amorphous Al2O3 on β-Ga2O3(-201), interstitial H (charge -1; 1.1 Å into the amorphous Al2O3 from the interface; nearest its centre are H at 0.0 Å, Ga at 1.6 Å and Al at 2.3 Å) in a stack
functional: PBEsol on HSE06 geometries
remark: atoms' shifts narrowly missed their lab check; one small model of the interface; the glass has partly ordered
initial-state O 1s binding-energy shift caused by the defect (one atom 3.4 Å from the defect's centre, the lower in value of 2 sorts there): -0.54 eV
initial-state O 1s binding-energy shift caused by the defect (one atom 3.4 Å from the defect's centre, the higher in value of 2 sorts there): -0.34 eV
initial-state Al 2p binding-energy shift caused by the defect (one atom 3.4 Å from the defect's centre): -0.22 eV
initial-state Ga 2p binding-energy shift caused by the defect (one atom 3.5 Å from the defect's centre): -0.54 eV

Si₄O₅N₂/Si(001), O vacancy with added 2 F (charge 0; 1.5 Å into the amorphous Si4O5N2 from the interface; nearest its centre are Si at 1.2 Å, F at 1.4 Å and O at 1.6 Å) in a stack
functional: PBEsol on HSE06 geometries
remark: atoms' shifts narrowly missed their lab check; one small model of the interface
initial-state O 1s binding-energy shift caused by the defect (one atom 4.3 Å from the defect's centre): -0.07 eV
initial-state Si 2p binding-energy shift caused by the defect (one atom 4.5 Å from the defect's centre, the lower in value of 2 sorts there): -0.03 eV
initial-state Si 2p binding-energy shift caused by the defect (one atom 4.5 Å from the defect's centre, the higher in value of 2 sorts there): 0.04 eV
initial-state O 1s binding-energy shift caused by the defect (one atom 5.1 Å from the defect's centre): -0.19 eV
initial-state O 1s binding-energy shift caused by the defect (one atom 5.5 Å from the defect's centre): -0.05 eV
initial-state Si 2p binding-energy shift caused by the defect (one atom 5.6 Å from the defect's centre): -0.06 eV

monolayer WS₂ capped with amorphous HfO₂, O dangling bond (backed by three Hf) (charge -1; 1.6 Å into the amorphous HfO2 from the interface; nearest its centre are O at 0.0 Å, Hf at 2.1 Å and Hf at 2.2 Å) in a stack
functional: PBEsol on HSE06+D3(BJ) geometries
remark: atoms' shifts narrowly missed their lab check; one small model of the interface
initial-state O 1s binding-energy shift caused by the defect (one atom 2.6 Å from the defect's centre, the higher in value of 2 sorts there): -0.14 eV
initial-state O 1s binding-energy shift caused by the defect (one atom 2.7 Å from the defect's centre): -0.27 eV
initial-state O 1s binding-energy shift caused by the defect (one atom 3.0 Å from the defect's centre): -0.24 eV
initial-state S 2p binding-energy shift caused by the defect (one atom 3.2 Å from the defect's centre): -0.23 eV
initial-state O 1s binding-energy shift caused by the defect (one atom 3.4 Å from the defect's centre): -0.12 eV
initial-state O 1s binding-energy shift caused by the defect (one atom 3.8 Å from the defect's centre): -0.13 eV

amorphous InGaZnO₄ capped with amorphous HfO₂, O vacancy (charge +2; 0.9 Å into the amorphous InGaZnO4 from the interface; nearest its centre are O at 2.2 Å, O at 2.2 Å and O at 2.2 Å) in a stack
functional: PBEsol on HSE06 geometries
remark: atoms' shifts narrowly missed their lab check; one small model of the interface; includes a wider rearrangement of the stack
initial-state O 1s binding-energy shift caused by the defect (one atom 2.6 Å from the defect's centre): 0.46 eV
initial-state O 1s binding-energy shift caused by the defect (one atom 2.7 Å from the defect's centre, the lower in value of 2 sorts there): -0.05 eV
initial-state O 1s binding-energy shift caused by the defect (one atom 2.7 Å from the defect's centre, the higher in value of 2 sorts there): 0.71 eV
initial-state O 1s binding-energy shift caused by the defect (one atom 2.8 Å from the defect's centre, the lower in value of 2 sorts there): 0.42 eV
initial-state O 1s binding-energy shift caused by the defect (one atom 2.8 Å from the defect's centre, the higher in value of 2 sorts there): 0.69 eV
initial-state Hf 4f binding-energy shift caused by the defect (one atom 3.1 Å from the defect's centre): 0.26 eV

amorphous SiO₂ capped with amorphous ZrO₂, O vacancy (charge 0; 2.8 Å into the amorphous ZrO2 from the interface; nearest its centre are O at 1.5 Å, O at 1.6 Å and Zr at 1.6 Å) in a stack
functional: PBEsol on HSE06 geometries
remark: atoms' shifts narrowly missed their lab check; one small model of the interface; includes a wider rearrangement of the stack; atoms move off their sites
initial-state O 1s binding-energy shift caused by the defect (one atom 3.2 Å from the defect's centre): 0.41 eV
initial-state O 1s binding-energy shift caused by the defect (one atom 3.3 Å from the defect's centre): 0.45 eV
initial-state O 1s binding-energy shift caused by the defect (one atom 3.4 Å from the defect's centre): -0.11 eV
initial-state Zr 3d binding-energy shift caused by the defect (one atom 3.5 Å from the defect's centre, the lower in value of 2 sorts there): -0.08 eV
initial-state Zr 3d binding-energy shift caused by the defect (one atom 3.5 Å from the defect's centre, the higher in value of 2 sorts there): 0.20 eV

o-Hf₀.₅Zr₀.₅O₂(100) on a-SiO₂, O vacancy with 2 Al in place of Zr and Hf beside it (charge -2; 0.8 Å into the orthorhombic Hf0.5Zr0.5O2 from the interface; nearest its centre are Al at 1.9 Å, O at 1.9 Å and Al at 2.2 Å) in a stack
functional: PBEsol on HSE06 geometries
remark: atoms' shifts narrowly missed their lab check; one small model of the interface; the alloy is an ordered stand-in; includes a wider rearrangement of the stack; atoms move off their sites
initial-state O 1s binding-energy shift caused by the defect (one atom 2.9 Å from the defect's centre): -0.27 eV
initial-state O 1s binding-energy shift caused by the defect (one atom 3.1 Å from the defect's centre): -0.28 eV
initial-state Si 2p binding-energy shift caused by the defect (one atom 3.2 Å from the defect's centre): -0.45 eV
initial-state O 1s binding-energy shift caused by the defect (one atom 3.5 Å from the defect's centre): -0.25 eV
initial-state O 1s binding-energy shift caused by the defect (one atom 3.6 Å from the defect's centre, the lower in value of 2 sorts there): -0.85 eV
initial-state O 1s binding-energy shift caused by the defect (one atom 3.6 Å from the defect's centre, the higher in value of 2 sorts there): 0.00 eV

SiO₂/GaN(11̄00), O vacancy (charge +2; 4.3 Å into the amorphous SiO2 from the interface; nearest its centre are O at 2.3 Å, O at 2.6 Å and O at 2.6 Å) in a stack
functional: PBEsol on HSE06 geometries
remark: atoms' shifts narrowly missed their lab check; one small model of the interface
initial-state O 1s binding-energy shift caused by the defect (one atom 2.9 Å from the defect's centre): 1.63 eV
initial-state O 1s binding-energy shift caused by the defect (one atom 3.0 Å from the defect's centre, the lower in value of 2 sorts there): 1.21 eV
initial-state O 1s binding-energy shift caused by the defect (one atom 3.0 Å from the defect's centre, the higher in value of 2 sorts there): 1.44 eV
initial-state Si 2p binding-energy shift caused by the defect (one atom 3.1 Å from the defect's centre): 1.64 eV
initial-state O 1s binding-energy shift caused by the defect (one atom 3.1 Å from the defect's centre, the lower in value of 2 sorts there): 0.82 eV
initial-state O 1s binding-energy shift caused by the defect (one atom 3.1 Å from the defect's centre, the higher in value of 2 sorts there): 1.03 eV